Calculated properties

formula & space group & functional & remark & energy relative to the Cmc21 structure [meV/atom] \\
\hline
SnO & Pmn2₁ & DFT (r2SCAN) & doubtful: it includes the strain energy of another functional's geometry & -63.93 \\
Na₂NiO₂ & I4/mmm & AM05 & doubtful: it includes the strain energy of another functional's geometry & 90.76 \\